Cs2NaAlBr5F (space group I4mm); hybrid DFT (HSE06) (remark: doubtful: it includes the strain energy of another functional's geometry); alloy formation enthalpy from the Fm-3m parent compounds Cs2NaAlF6 and Cs2NaAlBr6: 5.755 meV/atom